Relaxed structures from a DFT study of the etch step (*Si)2(*SiH)SiF + HF(g) + H2O(g) → (*Si)(*SiH)SiF2 + *SiH + H2O(g) (HF breaking the Si-Si back bond, with H2O as the proton's relay; doped with As; As in place of a subsurface Si, two bonds from the site) on Si(100)-(2×1), with one H on each dimer atom

They can include metastable forms, forms that only their symmetry keeps from distorting, and reference structures, such as a clean host or a free molecule. Many lattices were held, and may come from another functional. Learned potentials proposed many of the starting structures, and made any amorphous part.

A slab (1 As, 2 F, 26 H, 1 O and 55 Si atoms, net moment 1 μB), relaxed in r2SCAN+rVV10 with the first 32 atoms held:
85
Lattice="10.8715 0 0 0 10.8715 0 0 0 27.5" pbc="T T F"
H 0.806 0.806 6.005
H 6.239 0.804 6
H 1.912 1.912 6.005
H 7.35 1.914 6
H 3.524 3.524 6.005
H 8.957 3.522 6
H 4.63 4.63 6.005
H 10.068 4.632 6
H 0.804 6.239 6
H 6.242 6.242 6.005
H 7.348 7.348 6.005
H 1.914 7.35 6
H 3.522 8.957 6
H 8.959 8.959 6.005
H 4.632 10.068 6
H 10.066 10.066 6.005
Si 0 0 6.928
Si 5.436 0 6.928
Si 2.718 2.718 6.928
Si 8.154 2.718 6.928
Si 0 5.436 6.928
Si 5.436 5.436 6.928
Si 2.718 8.154 6.928
Si 8.154 8.154 6.928
Si 4.077 1.359 8.287
Si 9.513 1.359 8.287
Si 1.359 4.077 8.287
Si 6.795 4.077 8.287
Si 4.077 6.795 8.287
Si 9.513 6.795 8.287
Si 1.359 9.513 8.287
Si 6.795 9.513 8.287
Si 8.129 0.021 9.637
Si 5.47 2.684 9.638
Si 10.855 2.738 9.639
Si 8.188 5.399 9.634
Si 2.685 5.469 9.637
Si 0.02 8.13 9.637
Si 5.4 8.188 9.636
Si 2.739 10.856 9.639
Si 1.357 1.358 10.911
Si 4.018 4.018 10.872
Si 6.853 6.85 10.859
Si 9.515 9.516 10.895
Si 6.793 1.35 11.072
Si 9.52 4.072 11.069
Si 1.352 6.792 11.069
Si 4.076 9.526 11.068
As 5.441 5.427 12.158
Si 8.171 8.171 12.221
Si 10.869 10.867 12.202
Si 2.713 2.697 12.251
Si 8.162 2.706 12.445
Si 2.706 8.168 12.437
Si 5.432 0.002 12.479
Si 0 5.43 12.469
Si 9.59 1.274 13.691
Si 3.996 1.42 13.739
Si 1.418 3.989 13.72
Si 6.737 4.121 13.697
Si 4.137 6.747 13.676
Si 9.444 6.876 13.695
Si 6.881 9.441 13.699
Si 1.281 9.595 13.692
Si 3.244 4.921 14.848
Si 2.201 0.484 14.943
Si 0.498 2.181 14.923
Si 4.938 3.222 14.914
Si 7.647 5.942 14.874
Si 5.953 7.641 14.88
Si 10.371 8.663 14.907
Si 8.669 10.362 14.912
H 2.562 0.046 16.317
H 0.062 2.562 16.3
H 5.397 2.918 16.296
F 2.848 5.494 16.331
H 7.996 5.522 16.265
H 5.527 7.98 16.268
H 10.751 8.277 16.299
H 8.29 10.742 16.306
F 2.803 2.629 17.123
H 2.236 3.214 17.646
H 1.66 5.05 17.779
H 0.438 4.185 18.145
O 1.375 4.307 18.332

A slab (1 As, 2 F, 26 H, 1 O and 55 Si atoms, net moment 1 μB), relaxed in r2SCAN+rVV10 with the first 32 atoms held:
85
Lattice="10.8715 0 0 0 10.8715 0 0 0 27.5" pbc="T T F"
H 0.806 0.806 6.005
H 6.239 0.804 6
H 1.912 1.912 6.005
H 7.35 1.914 6
H 3.524 3.524 6.005
H 8.957 3.522 6
H 4.63 4.63 6.005
H 10.068 4.632 6
H 0.804 6.239 6
H 6.242 6.242 6.005
H 7.348 7.348 6.005
H 1.914 7.35 6
H 3.522 8.957 6
H 8.959 8.959 6.005
H 4.632 10.068 6
H 10.066 10.066 6.005
Si 0 0 6.928
Si 5.436 0 6.928
Si 2.718 2.718 6.928
Si 8.154 2.718 6.928
Si 0 5.436 6.928
Si 5.436 5.436 6.928
Si 2.718 8.154 6.928
Si 8.154 8.154 6.928
Si 4.077 1.359 8.287
Si 9.513 1.359 8.287
Si 1.359 4.077 8.287
Si 6.795 4.077 8.287
Si 4.077 6.795 8.287
Si 9.513 6.795 8.287
Si 1.359 9.513 8.287
Si 6.795 9.513 8.287
Si 8.129 0.023 9.639
Si 5.464 2.686 9.643
Si 10.866 2.731 9.64
Si 8.182 5.398 9.634
Si 2.685 5.474 9.641
Si 0.024 8.129 9.636
Si 5.393 8.188 9.642
Si 2.733 10.863 9.662
Si 4.026 4.035 10.895
Si 6.824 6.826 10.881
Si 9.518 9.515 10.904
Si 1.384 1.401 10.967
Si 6.784 1.344 11.082
Si 9.532 4.07 11.053
Si 1.352 6.8 11.082
Si 4.062 9.509 11.096
As 5.422 5.428 12.218
Si 8.155 8.17 12.24
Si 0.014 10.863 12.226
Si 8.186 2.698 12.43
Si 2.7 2.796 12.353
Si 5.414 0 12.49
Si 10.861 5.433 12.454
Si 2.731 8.118 12.498
Si 9.58 1.255 13.706
Si 6.796 4.132 13.705
Si 9.452 6.881 13.702
Si 6.843 9.424 13.723
Si 1.303 9.59 13.729
Si 4.018 1.455 13.758
Si 4.062 6.597 13.809
Si 1.319 4.149 13.96
Si 7.664 5.96 14.913
Si 5.908 7.608 14.899
Si 10.37 8.664 14.933
Si 8.644 10.348 14.927
Si 2.196 0.531 14.952
Si 0.45 2.192 14.963
Si 5.11 3.149 14.981
H 1.024 5.162 15.107
Si 3.324 4.695 15.348
H 2.559 0.143 16.344
H 5.689 2.653 16.263
H 8.014 5.523 16.293
H 5.548 7.976 16.297
H 10.729 8.275 16.326
H 8.276 10.741 16.317
H 0.004 2.448 16.361
F 2.624 3.62 16.437
F 3.378 5.858 16.49
H 1.079 4.599 17.461
O 0.479 5.341 17.605
H 1.079 6.082 17.738

A slab (1 As, 2 F, 26 H, 1 O and 55 Si atoms, net moment 1 μB), relaxed in r2SCAN+rVV10 with the first 32 atoms held:
85
Lattice="10.8715 0 0 0 10.8715 0 0 0 27.5" pbc="T T F"
H 0.806 0.806 6.005
H 6.239 0.804 6
H 1.912 1.912 6.005
H 7.35 1.914 6
H 3.524 3.524 6.005
H 8.957 3.522 6
H 4.63 4.63 6.005
H 10.068 4.632 6
H 0.804 6.239 6
H 6.242 6.242 6.005
H 7.348 7.348 6.005
H 1.914 7.35 6
H 3.522 8.957 6
H 8.959 8.959 6.005
H 4.632 10.068 6
H 10.066 10.066 6.005
Si 0 0 6.928
Si 5.436 0 6.928
Si 2.718 2.718 6.928
Si 8.154 2.718 6.928
Si 0 5.436 6.928
Si 5.436 5.436 6.928
Si 2.718 8.154 6.928
Si 8.154 8.154 6.928
Si 4.077 1.359 8.287
Si 9.513 1.359 8.287
Si 1.359 4.077 8.287
Si 6.795 4.077 8.287
Si 4.077 6.795 8.287
Si 9.513 6.795 8.287
Si 1.359 9.513 8.287
Si 6.795 9.513 8.287
Si 8.128 0.024 9.639
Si 5.463 2.689 9.642
Si 10.867 2.731 9.64
Si 8.183 5.398 9.634
Si 2.685 5.474 9.641
Si 0.024 8.13 9.636
Si 5.393 8.189 9.643
Si 2.733 10.863 9.661
Si 4.024 4.033 10.897
Si 6.823 6.825 10.881
Si 9.518 9.517 10.904
Si 1.386 1.402 10.966
Si 6.784 1.347 11.081
Si 9.534 4.073 11.053
Si 1.353 6.802 11.082
Si 4.063 9.511 11.097
As 5.421 5.429 12.22
Si 8.154 8.172 12.239
Si 0.015 10.866 12.226
Si 8.186 2.702 12.43
Si 2.694 2.8 12.354
Si 5.413 0.005 12.491
Si 10.863 5.436 12.456
Si 2.732 8.12 12.499
Si 9.581 1.259 13.706
Si 6.796 4.134 13.706
Si 9.453 6.885 13.701
Si 6.843 9.428 13.721
Si 1.303 9.592 13.73
Si 4.016 1.461 13.757
Si 4.062 6.601 13.811
Si 1.317 4.158 13.968
Si 7.665 5.963 14.912
Si 5.91 7.613 14.898
Si 10.37 8.666 14.936
Si 8.645 10.351 14.925
Si 2.197 0.533 14.953
Si 0.452 2.194 14.964
Si 5.109 3.152 14.982
H 0.992 5.158 15.117
Si 3.324 4.697 15.355
H 2.561 0.143 16.345
H 5.687 2.656 16.265
H 8.016 5.528 16.293
H 5.551 7.981 16.296
H 10.725 8.276 16.33
H 8.275 10.745 16.315
H 0.003 2.445 16.363
F 2.62 3.627 16.442
F 3.393 5.86 16.497
H 0.981 4.611 17.485
O 0.526 5.448 17.636
H 1.255 6.073 17.71

A slab (1 As, 2 F, 26 H, 1 O and 55 Si atoms, net moment 1 μB), relaxed in r2SCAN+rVV10 with the first 32 atoms held:
85
Lattice="10.8715 0 0 0 10.8715 0 0 0 27.5" pbc="T T F"
H 0.806 0.806 6.005
H 6.239 0.804 6
H 1.912 1.912 6.005
H 7.35 1.914 6
H 3.524 3.524 6.005
H 8.957 3.522 6
H 4.63 4.63 6.005
H 10.068 4.632 6
H 0.804 6.239 6
H 6.242 6.242 6.005
H 7.348 7.348 6.005
H 1.914 7.35 6
H 3.522 8.957 6
H 8.959 8.959 6.005
H 4.632 10.068 6
H 10.066 10.066 6.005
Si 0 0 6.928
Si 5.436 0 6.928
Si 2.718 2.718 6.928
Si 8.154 2.718 6.928
Si 0 5.436 6.928
Si 5.436 5.436 6.928
Si 2.718 8.154 6.928
Si 8.154 8.154 6.928
Si 4.077 1.359 8.287
Si 9.513 1.359 8.287
Si 1.359 4.077 8.287
Si 6.795 4.077 8.287
Si 4.077 6.795 8.287
Si 9.513 6.795 8.287
Si 1.359 9.513 8.287
Si 6.795 9.513 8.287
Si 8.133 0.024 9.636
Si 5.473 2.695 9.636
Si 10.856 2.734 9.631
Si 8.158 5.412 9.626
Si 2.689 5.476 9.636
Si 0.034 8.134 9.635
Si 5.397 8.182 9.645
Si 2.748 10.83 9.643
Si 1.365 1.343 10.889
Si 4.039 4.047 10.871
Si 6.826 6.841 10.894
Si 9.535 9.526 10.886
Si 9.488 4.07 11.016
Si 6.794 1.36 11.065
Si 1.366 6.802 11.075
Si 4.07 9.492 11.1
Si 2.719 2.7 12.191
As 5.405 5.447 12.245
Si 8.183 8.184 12.196
Si 0.021 10.867 12.211
Si 8.178 2.712 12.434
Si 10.812 5.445 12.383
Si 5.428 0.016 12.459
Si 2.711 8.132 12.525
Si 1.321 3.958 13.551
Si 9.62 1.297 13.69
Si 3.985 1.446 13.698
Si 6.786 4.137 13.713
Si 9.457 6.896 13.668
Si 6.923 9.499 13.651
Si 1.291 9.605 13.729
Si 4.173 6.773 13.87
H 2.29 4.885 14.215
Si 2.206 0.532 14.933
Si 0.514 2.238 14.918
Si 5.073 3.1 14.949
Si 7.691 5.979 14.885
Si 6.059 7.737 14.884
Si 10.366 8.675 14.909
Si 8.686 10.393 14.9
Si 3.936 5.099 15.56
H 5.651 2.566 16.219
O 2.836 7.907 16.244
H 2.596 0.184 16.329
H 0.121 2.667 16.291
H 8.058 5.574 16.272
H 5.724 8.147 16.279
H 10.71 8.275 16.307
H 8.277 10.761 16.288
F 2.593 4.992 16.446
F 4.936 5.628 16.724
H 2.197 7.323 16.669
H 3.573 7.962 16.864

A slab (1 As, 2 F, 26 H, 1 O and 55 Si atoms, net moment 1 μB), relaxed in r2SCAN+rVV10 with the first 32 atoms held:
85
Lattice="10.8715 0 0 0 10.8715 0 0 0 27.5" pbc="T T F"
H 0.806 0.806 6.005
H 6.239 0.804 6
H 1.912 1.912 6.005
H 7.35 1.914 6
H 3.524 3.524 6.005
H 8.957 3.522 6
H 4.63 4.63 6.005
H 10.068 4.632 6
H 0.804 6.239 6
H 6.242 6.242 6.005
H 7.348 7.348 6.005
H 1.914 7.35 6
H 3.522 8.957 6
H 8.959 8.959 6.005
H 4.632 10.068 6
H 10.066 10.066 6.005
Si 0 0 6.928
Si 5.436 0 6.928
Si 2.718 2.718 6.928
Si 8.154 2.718 6.928
Si 0 5.436 6.928
Si 5.436 5.436 6.928
Si 2.718 8.154 6.928
Si 8.154 8.154 6.928
Si 4.077 1.359 8.287
Si 9.513 1.359 8.287
Si 1.359 4.077 8.287
Si 6.795 4.077 8.287
Si 4.077 6.795 8.287
Si 9.513 6.795 8.287
Si 1.359 9.513 8.287
Si 6.795 9.513 8.287
Si 8.132 0.02 9.637
Si 5.472 2.686 9.639
Si 10.853 2.738 9.637
Si 8.183 5.401 9.636
Si 2.687 5.472 9.637
Si 0.022 8.133 9.638
Si 5.399 8.185 9.636
Si 2.739 10.85 9.639
Si 1.352 1.351 10.903
Si 4.027 4.029 10.871
Si 6.84 6.844 10.87
Si 9.517 9.518 10.9
Si 6.794 1.347 11.07
Si 9.519 4.074 11.063
Si 1.361 6.802 11.07
Si 4.071 9.513 11.07
Si 2.711 2.697 12.226
As 5.416 5.444 12.191
Si 8.168 8.169 12.22
Si 0.002 10.866 12.214
Si 8.165 2.707 12.441
Si 0.001 5.441 12.452
Si 2.708 8.166 12.467
Si 5.432 10.858 12.466
Si 9.589 1.281 13.695
Si 3.99 1.405 13.701
Si 1.416 3.993 13.685
Si 6.749 4.127 13.694
Si 9.447 6.874 13.689
Si 6.873 9.433 13.7
Si 1.282 9.6 13.716
Si 4.124 6.758 13.757
Si 3.242 4.871 14.845
Si 2.196 0.512 14.933
Si 0.5 2.21 14.909
Si 4.944 3.192 14.87
Si 7.661 5.941 14.879
Si 5.974 7.637 14.913
Si 10.351 8.676 14.897
Si 8.653 10.372 14.907
F 2.914 8.267 15.876
H 2.569 0.17 16.334
H 0.116 2.611 16.296
H 5.336 2.877 16.276
H 8.021 5.514 16.264
H 5.619 7.977 16.318
H 10.689 8.298 16.306
H 8.276 10.742 16.303
F 2.849 5.214 16.402
H 2.516 7.934 16.707
H 2.048 6.351 17.66
H 0.928 7.399 17.825
O 1.881 7.275 17.904

A slab (1 As, 2 F, 26 H, 1 O and 55 Si atoms, net moment 1 μB), relaxed in r2SCAN+rVV10 with the first 32 atoms held:
85
Lattice="10.8715 0 0 0 10.8715 0 0 0 27.5" pbc="T T F"
H 0.806 0.806 6.005
H 6.239 0.804 6
H 1.912 1.912 6.005
H 7.35 1.914 6
H 3.524 3.524 6.005
H 8.957 3.522 6
H 4.63 4.63 6.005
H 10.068 4.632 6
H 0.804 6.239 6
H 6.242 6.242 6.005
H 7.348 7.348 6.005
H 1.914 7.35 6
H 3.522 8.957 6
H 8.959 8.959 6.005
H 4.632 10.068 6
H 10.066 10.066 6.005
Si 0 0 6.928
Si 5.436 0 6.928
Si 2.718 2.718 6.928
Si 8.154 2.718 6.928
Si 0 5.436 6.928
Si 5.436 5.436 6.928
Si 2.718 8.154 6.928
Si 8.154 8.154 6.928
Si 4.077 1.359 8.287
Si 9.513 1.359 8.287
Si 1.359 4.077 8.287
Si 6.795 4.077 8.287
Si 4.077 6.795 8.287
Si 9.513 6.795 8.287
Si 1.359 9.513 8.287
Si 6.795 9.513 8.287
Si 8.133 0.02 9.638
Si 5.471 2.686 9.638
Si 10.853 2.74 9.639
Si 8.187 5.399 9.635
Si 2.684 5.472 9.638
Si 0.019 8.132 9.639
Si 5.401 8.184 9.635
Si 2.736 10.855 9.639
Si 1.356 1.361 10.909
Si 4.019 4.022 10.871
Si 6.854 6.85 10.865
Si 9.514 9.514 10.904
Si 6.799 1.354 11.071
Si 9.523 4.077 11.071
Si 1.344 6.788 11.072
Si 4.071 9.517 11.065
Si 10.868 0.002 12.21
Si 2.7 2.713 12.246
As 5.439 5.429 12.168
Si 8.177 8.161 12.233
Si 2.7 8.16 12.441
Si 8.17 2.712 12.451
Si 10.865 5.434 12.484
Si 5.436 10.864 12.459
Si 9.596 1.282 13.707
Si 3.995 1.41 13.695
Si 1.407 3.992 13.735
Si 6.752 4.132 13.708
Si 4.125 6.745 13.691
Si 9.435 6.866 13.725
Si 6.873 9.441 13.693
Si 1.276 9.588 13.697
Si 3.254 4.891 14.842
Si 2.209 0.491 14.915
Si 0.509 2.188 14.941
Si 4.941 3.197 14.872
Si 7.633 5.955 14.909
Si 5.94 7.649 14.88
Si 10.351 8.674 14.904
Si 8.654 10.373 14.91
F 10.673 5.28 15.996
H 2.6 0.1 16.303
H 0.14 2.526 16.343
H 5.336 2.882 16.278
H 7.93 5.545 16.308
H 5.51 8.003 16.265
H 10.725 8.332 16.312
H 8.274 10.744 16.306
F 2.966 5.35 16.391
H 0.181 5.678 16.8
H 1.839 6.109 17.673
H 0.846 7.266 17.897
O 0.936 6.308 17.968

A slab (1 As, 2 F, 26 H, 1 O and 55 Si atoms, net moment 1 μB), relaxed in r2SCAN+rVV10 with the first 32 atoms held:
85
Lattice="10.8715 0 0 0 10.8715 0 0 0 27.5" pbc="T T F"
H 0.806 0.806 6.005
H 6.239 0.804 6
H 1.912 1.912 6.005
H 7.35 1.914 6
H 3.524 3.524 6.005
H 8.957 3.522 6
H 4.63 4.63 6.005
H 10.068 4.632 6
H 0.804 6.239 6
H 6.242 6.242 6.005
H 7.348 7.348 6.005
H 1.914 7.35 6
H 3.522 8.957 6
H 8.959 8.959 6.005
H 4.632 10.068 6
H 10.066 10.066 6.005
Si 0 0 6.928
Si 5.436 0 6.928
Si 2.718 2.718 6.928
Si 8.154 2.718 6.928
Si 0 5.436 6.928
Si 5.436 5.436 6.928
Si 2.718 8.154 6.928
Si 8.154 8.154 6.928
Si 4.077 1.359 8.287
Si 9.513 1.359 8.287
Si 1.359 4.077 8.287
Si 6.795 4.077 8.287
Si 4.077 6.795 8.287
Si 9.513 6.795 8.287
Si 1.359 9.513 8.287
Si 6.795 9.513 8.287
Si 8.133 0.019 9.637
Si 5.47 2.686 9.638
Si 10.855 2.742 9.637
Si 8.188 5.401 9.635
Si 2.685 5.471 9.641
Si 0.021 8.131 9.642
Si 5.398 8.183 9.634
Si 2.736 10.853 9.639
Si 1.356 1.361 10.907
Si 4.021 4.021 10.876
Si 6.849 6.848 10.863
Si 9.514 9.515 10.905
Si 6.798 1.351 11.067
Si 9.535 4.088 11.068
Si 1.351 6.792 11.078
Si 4.06 9.504 11.064
Si 10.87 0.003 12.209
Si 2.699 2.709 12.248
As 5.435 5.434 12.174
Si 8.171 8.159 12.228
Si 8.179 2.719 12.428
Si 5.427 10.852 12.443
Si 0.006 5.442 12.494
Si 2.699 8.154 12.466
Si 9.593 1.297 13.69
Si 3.997 1.392 13.684
Si 1.428 4 13.748
Si 6.771 4.13 13.688
Si 4.124 6.728 13.722
Si 9.443 6.884 13.725
Si 6.859 9.439 13.682
Si 1.259 9.589 13.711
Si 4.986 3.155 14.847
Si 2.201 0.498 14.914
Si 0.5 2.2 14.937
Si 3.303 4.837 14.869
Si 7.651 5.946 14.901
Si 5.954 7.64 14.886
Si 10.304 8.718 14.911
Si 8.619 10.408 14.886
F 0.389 5.843 16.144
H 2.589 0.106 16.308
H 0.118 2.56 16.332
H 5.386 2.837 16.25
H 7.98 5.521 16.292
H 1.026 6.528 16.336
H 5.535 7.995 16.277
H 10.61 8.428 16.34
H 8.235 10.784 16.279
F 3.118 5.198 16.45
O 2.227 7.639 16.477
H 2.954 7.209 16.944
H 2.095 8.51 16.868

A slab (1 As, 2 F, 26 H, 1 O and 55 Si atoms, net moment 1 μB), relaxed in r2SCAN+rVV10 with the first 32 atoms held:
85
Lattice="10.8715 0 0 0 10.8715 0 0 0 27.5" pbc="T T F"
H 0.806 0.806 6.005
H 6.239 0.804 6
H 1.912 1.912 6.005
H 7.35 1.914 6
H 3.524 3.524 6.005
H 8.957 3.522 6
H 4.63 4.63 6.005
H 10.068 4.632 6
H 0.804 6.239 6
H 6.242 6.242 6.005
H 7.348 7.348 6.005
H 1.914 7.35 6
H 3.522 8.957 6
H 8.959 8.959 6.005
H 4.632 10.068 6
H 10.066 10.066 6.005
Si 0 0 6.928
Si 5.436 0 6.928
Si 2.718 2.718 6.928
Si 8.154 2.718 6.928
Si 0 5.436 6.928
Si 5.436 5.436 6.928
Si 2.718 8.154 6.928
Si 8.154 8.154 6.928
Si 4.077 1.359 8.287
Si 9.513 1.359 8.287
Si 1.359 4.077 8.287
Si 6.795 4.077 8.287
Si 4.077 6.795 8.287
Si 9.513 6.795 8.287
Si 1.359 9.513 8.287
Si 6.795 9.513 8.287
Si 8.129 0.022 9.637
Si 5.47 2.685 9.638
Si 10.855 2.738 9.64
Si 8.188 5.399 9.634
Si 2.685 5.469 9.637
Si 0.02 8.131 9.637
Si 5.4 8.188 9.636
Si 2.738 10.856 9.639
Si 1.358 1.358 10.912
Si 4.017 4.018 10.873
Si 6.852 6.85 10.859
Si 9.514 9.517 10.896
Si 6.792 1.351 11.073
Si 9.52 4.072 11.069
Si 1.352 6.792 11.069
Si 4.075 9.526 11.069
As 5.44 5.429 12.159
Si 8.17 8.17 12.223
Si 10.868 10.868 12.205
Si 2.712 2.698 12.255
Si 8.164 2.707 12.446
Si 2.704 8.168 12.438
Si 5.43 0.003 12.479
Si -0.001 5.431 12.471
Si 9.592 1.276 13.697
Si 3.995 1.42 13.741
Si 1.415 3.989 13.723
Si 6.737 4.123 13.697
Si 4.135 6.749 13.677
Si 9.443 6.876 13.698
Si 6.879 9.443 13.7
Si 1.28 9.595 13.693
Si 3.244 4.92 14.846
Si 2.202 0.482 14.946
Si 0.501 2.181 14.931
Si 4.94 3.223 14.916
Si 7.643 5.946 14.876
Si 5.95 7.644 14.88
Si 10.37 8.664 14.909
Si 8.667 10.364 14.914
H 2.563 0.038 16.318
H 0.07 2.565 16.309
H 5.406 2.921 16.295
F 2.848 5.493 16.331
H 7.984 5.525 16.268
H 5.524 7.981 16.269
H 10.749 8.28 16.303
H 8.287 10.741 16.307
F 2.842 2.585 17.122
H 2.316 3.178 17.677
H 1.771 5.02 17.826
H 0.572 4.172 18.293
O 1.521 4.287 18.409

A slab (1 As, 2 F, 24 H and 55 Si atoms, net moment 1 μB), relaxed in r2SCAN+rVV10 with the first 32 atoms held:
82
Lattice="10.8715 0 0 0 10.8715 0 0 0 27.5" pbc="T T F"
H 0.806 0.806 6.005
H 6.239 0.804 6
H 1.912 1.912 6.005
H 7.35 1.914 6
H 3.524 3.524 6.005
H 8.957 3.522 6
H 4.63 4.63 6.005
H 10.068 4.632 6
H 0.804 6.239 6
H 6.242 6.242 6.005
H 7.348 7.348 6.005
H 1.914 7.35 6
H 3.522 8.957 6
H 8.959 8.959 6.005
H 4.632 10.068 6
H 10.066 10.066 6.005
Si 0 0 6.928
Si 5.436 0 6.928
Si 2.718 2.718 6.928
Si 8.154 2.718 6.928
Si 0 5.436 6.928
Si 5.436 5.436 6.928
Si 2.718 8.154 6.928
Si 8.154 8.154 6.928
Si 4.077 1.359 8.287
Si 9.513 1.359 8.287
Si 1.359 4.077 8.287
Si 6.795 4.077 8.287
Si 4.077 6.795 8.287
Si 9.513 6.795 8.287
Si 1.359 9.513 8.287
Si 6.795 9.513 8.287
Si 8.133 0.024 9.637
Si 5.472 2.696 9.636
Si 10.854 2.736 9.63
Si 8.157 5.414 9.629
Si 2.689 5.475 9.637
Si 0.032 8.133 9.636
Si 5.399 8.18 9.646
Si 2.748 10.831 9.643
Si 1.363 1.345 10.888
Si 4.035 4.042 10.872
Si 6.828 6.844 10.901
Si 9.53 9.523 10.889
Si 9.487 4.072 11.02
Si 6.796 1.362 11.067
Si 1.364 6.8 11.078
Si 4.072 9.491 11.099
Si 0.015 -0.001 12.208
Si 2.715 2.699 12.193
Si 8.182 8.184 12.206
As 5.41 5.435 12.253
Si 8.178 2.714 12.44
Si 10.81 5.444 12.391
Si 5.432 0.014 12.459
Si 2.714 8.129 12.522
Si 1.324 3.958 13.558
Si 9.619 1.297 13.695
Si 3.986 1.444 13.692
Si 6.791 4.132 13.732
Si 9.452 6.894 13.68
Si 6.924 9.499 13.662
Si 1.287 9.604 13.721
Si 4.184 6.776 13.862
H 2.29 4.883 14.224
Si 2.208 0.529 14.928
Si 0.515 2.236 14.923
Si 7.685 5.986 14.903
Si 6.051 7.747 14.903
Si 10.369 8.672 14.917
Si 8.69 10.393 14.91
Si 5.067 3.093 14.95
Si 3.943 5.096 15.57
H 5.637 2.554 16.221
H 2.603 0.163 16.319
H 0.124 2.66 16.297
H 8.056 5.579 16.288
H 5.682 8.151 16.287
H 10.733 8.278 16.309
H 8.283 10.765 16.296
F 2.61 5.027 16.453
F 4.99 5.601 16.695
